First-principles data

crystal & symmetry & functional & volume [Å³ per atom] \\
\hline
SnBr2 & P-3m1 & HSE06+D3 & 33 \\